DFT results

- NiSi in Pmmn, (010) surface, 8.2 Å film: PW91 (remark: doubtful: it includes the strain energy of another functional's geometry) surface energy 1.54 J/m2
- (110) Ti2PtAu surface in P4/mmm, film 4.0 angstroms in thickness: DFT-PBEsol mean distance to the nearest neighbour 2.626 Å, distance between the film's outermost nuclei 1.967 Å, shortest distance between two atoms 2.594 Å